Computed values

Crystal & System & Theory & Remark & Isotropic ¹⁷O hyperfine coupling [MHz] & Principal ¹⁷O hyperfine value (smallest in size) [MHz] & Principal ¹⁷O hyperfine value (middle in size) [MHz] & Principal ¹⁷O hyperfine value (largest in size) [MHz] \\
\hline
a-InGaZnO4 at a low density of 5.53 g/cm³ & O atom (neighbours Zn at 2.05 Å (which has 4 O), In at 2.12 Å (5 O), In at 2.18 Å (3 O), In at 2.22 Å (6 O); 2.9 Å from the defect) at an O vacancy holding one H (charge 0; as H on metal; the missing O was bonded to 3 In and 1 Ga; nearest metals Ga at 1.9 Å, In at 2.3 Å, In at 2.5 Å, In at 2.8 Å and In at 2.9 Å) & LAK on r2SCAN geometries & not checked against measurements; a learned potential made the glass; this form is never the stable one in HSE06 & -50.6 & -39.1 & -39.3 & -73.3 \\